Simulation summary

With DFT-r2SCAN, we obtain for CrTiVTe4 (Cm) a bulk modulus of 51 GPa.

With DFT-r2SCAN, we obtain for Sr2Cu4Ge3Si (P-4m2) a bulk modulus of 82 GPa.